Hf₃TiC₂N₂ (R3m), neutral N on the C site (next to 3 Hf and 3 Ti), 32-site supercell | r²SCAN | mean outward shift of the defect site's first shell of neighbours: 0.014 Å | largest shift of a host atom: 0.033 Å
MgNiO₂ (R3̄m), neutral O monovacancy, 28-site supercell | PBE | mean outward shift of the defect site's first shell of neighbours: -0.021 Å | largest shift of a host atom: 0.150 Å